DFT results

Within rev-vdW-DF2, Sc7Cl10 (space group C2/m) (remark: not checked against measurements; has imaginary modes; open d shells are described poorly without a U) is found to have a formation energy of -1.88 eV per atom.